Simulation summary

formula  symmetry  system  method  remark  M_tot per cell [μ_B]  maximum spin magnetic moment on a single atom [μ_B]
GaAlN2  P3m1  carbon replacing nitrogen (next to 1 Al and 3 Ga), on 1 of 18 sublattice sites  GGA-PBEsol  doubtful: the moment doesn't fit the electron count, so bands are partly filled on this k-mesh  0.778  0.170
AlB3N4  Amm2  neutral boron vacancy defect (site 1 of 2), calculated in a cell of 48 atoms  GGA-PBEsol  -  3  0.381
GeSi2N4  Cc  Sb substituting for Ge, 1 in 4  r²SCAN  -  1  0.191
WMoO6  P21  tantalum replacing tungsten, on 1 of 4 sublattice sites  GGA-PBE  doubtful  0.000  0.000
Sr2ZnN2  I4/mmm  scandium replacing strontium, on 1 of 10 sublattice sites  r²SCAN  -  0.999  0.114
InGa2Al3N6  Cm  neutral Ga vacancy (site 2 of 2), 36-atom cell  GGA-PBE  -  3.001  0.447
sodium sulfate  Cmcm  neutral sodium vacancy defect (6-fold site), calculated in a cell of 28 atoms  GGA-PBEsol  -  1  0.112
Bi3SbTe6  -  lead replacing bismuth (site 1 of 3) in a sheet, on 1 of 6 sublattice sites  PBEsol+D3(BJ)  doubtful: the moment doesn't fit the electron count, so bands are partly filled on this k-mesh  0.772  0.072